{"compound": "BaSr₂Fe₂O₆", "space_group": "I4/mmm", "method": "PET-OMat-S (machine-learned potential)", "remark": "not the ground state", "lowest q = 0 optical phonon frequency ν_opt (minus sign if imaginary) [cm^-1]": 78.32}
{"compound": "Pd₅Au₇", "space_group": "C2/m", "method": "PET-OMat-S (machine-learned potential)", "lowest q = 0 optical phonon frequency ν_opt (minus sign if imaginary) [cm^-1]": 37.90}
{"compound": "NiAuSn₂", "space_group": "Pmmn", "method": "SevenNet-l3i5 (machine-learned potential)", "lowest q = 0 optical phonon frequency ν_opt (minus sign if imaginary) [cm^-1]": 23.02}
{"compound": "Hf₂MnIn", "space_group": "P4/mmm", "method": "PET-OMat-S (machine-learned potential)", "lowest q = 0 optical phonon frequency ν_opt (minus sign if imaginary) [cm^-1]": 68.17}
{"compound": "Mo₅Se₈Te₂", "space_group": "Cm", "method": "PET-MAD-S 1.6+D3(BJ) (machine-learned potential)", "lowest q = 0 optical phonon frequency ν_opt (minus sign if imaginary) [cm^-1]": 45.82}
{"compound": "FeNi3P2", "space_group": "C2/c", "method": "SevenNet-0 (machine-learned potential)", "lowest q = 0 optical phonon frequency ν_opt (minus sign if imaginary) [cm^-1]": 45.89}
{"compound": "Ta₂RuN₃", "space_group": "P6̄2m", "method": "PBEsol", "lowest q = 0 optical phonon frequency ν_opt (minus sign if imaginary) [cm^-1]": 68.66}
{"compound": "CoPS", "space_group": "P21/c", "method": "PET-OMat-S (machine-learned potential)", "lowest q = 0 optical phonon frequency ν_opt (minus sign if imaginary) [cm^-1]": 168.5}
{"compound": "Ti2PSe2", "space_group": "R-3m", "method": "rVV10", "lowest q = 0 optical phonon frequency ν_opt (minus sign if imaginary) [cm^-1]": 92.24}
{"compound": "double perovskite La₂FeCoO₆", "space_group": "R3̄", "method": "PBEsol", "lowest q = 0 optical phonon frequency ν_opt (minus sign if imaginary) [cm^-1]": 54.37}
{"compound": "Ti₄AlC₂S", "space_group": "P6̄m2", "method": "PBEsol", "lowest q = 0 optical phonon frequency ν_opt (minus sign if imaginary) [cm^-1]": 129.5}
{"compound": "MgCdSeTe", "space_group": "R3m", "method": "PBEsol", "lowest q = 0 optical phonon frequency ν_opt (minus sign if imaginary) [cm^-1]": 38.32}
{"compound": "HfTiSi₄", "space_group": "F222", "method": "PBEsol", "lowest q = 0 optical phonon frequency ν_opt (minus sign if imaginary) [cm^-1]": 159.7}
{"compound": "Mg₃Pb₄Se₇", "space_group": "C2/m", "method": "PET-OMAD-S (machine-learned potential)", "lowest q = 0 optical phonon frequency ν_opt (minus sign if imaginary) [cm^-1]": 39.69}
{"compound": "NaRaIrH6", "space_group": "F-43m", "method": "PBEsol", "lowest q = 0 optical phonon frequency ν_opt (minus sign if imaginary) [cm^-1]": 89.76}
{"compound": "Hf₂VSnSe₈", "space_group": "P2/m", "method": "rVV10", "remark": "not the ground state", "lowest q = 0 optical phonon frequency ν_opt (minus sign if imaginary) [cm^-1]": -108.8}